At the PBE level, MoWN2 in P-3m1 shows an electronic density of states near the Fermi level (within about 0.2 eV) of 0.450 states/eV per atom and a mean magnitude of the group velocity on the Fermi surface of 7.248 10⁵ m/s.
At the LDA level, SnHfSe2Te2 in P2/m shows an electronic density of states near the Fermi level (within about 0.2 eV) of 0.441 states/eV per atom.
According to r2SCAN+rVV10, Ge2SeCTe5 in P3m1 (remark: doubtful) has an electronic density of states near the Fermi level (within about 0.2 eV) of 0.221 states/eV per atom.
At the PBE level, Sn2Fe3La in P6/mmm ((0001)-plane biaxial strain: -0.8%) shows an electronic density of states near the Fermi level (within about 0.2 eV) of 0.991 states/eV per atom, a spin polarisation near the Fermi level of -19.95 %, a largest single-site spin moment (m_max) of 2.301 μB, a strain-induced change in total energy of 1.716 meV atom⁻¹ and an average of the two in-plane principal stresses (tension taken as positive) of -1.482 GPa.
At the LDA level, CrTi4C5 in R-3m shows an electronic density of states near the Fermi level (within about 0.2 eV) of 0.311 states/eV per atom, a spin polarisation near the Fermi level of 2.64 % and a largest single-site spin moment (m_max) of 0.153 μB.
At the r2SCAN level, GaTi2C MAX phase in P6_3/mmc shows an electronic density of states near the Fermi level (within about 0.2 eV) of 0.310 states/eV per atom.
According to PBE, PtCu2Al in P2/m has an electronic density of states near the Fermi level (within about 0.2 eV) of 0.345 states/eV per atom and a mean magnitude of the group velocity on the Fermi surface of 6.461 10⁵ m/s.
According to r2SCAN+D4, Ga2NAs in R3m has an electronic density of states near the Fermi level (within about 0.2 eV) of 0.144 states/eV per atom.
At the LDA level, SnGaFe6 in P4/mmm (under +2.25% shear between [100] and [001]) shows an electronic density of states near the Fermi level (within about 0.2 eV) of 0.535 states/eV per atom, a spin polarisation near the Fermi level of -55.16 % and a largest single-site spin moment (m_max) of 2.372 μB.
At the PBEsol level, CdNb in Pmma shows an electronic density of states near the Fermi level (within about 0.2 eV) of 0.792 states/eV per atom and a mean magnitude of the group velocity on the Fermi surface of 3.646 10⁵ m/s.
At the PBE level, Tl3In3LuMg in P-4m2 ((001)-plane biaxial strain: +0.5%) shows an electronic density of states near the Fermi level (within about 0.2 eV) of 0.527 states/eV per atom, a strain-induced change in total energy of 0.304 meV atom⁻¹ and an average of the two in-plane principal stresses (tension taken as positive) of 0.244 GPa.
At the r2SCAN+SOC level, W2ZrTa in P2/m shows an electronic density of states near the Fermi level (within about 0.2 eV) of 1.031 states/eV per atom and a mean magnitude of the group velocity on the Fermi surface of 4.326 10⁵ m/s.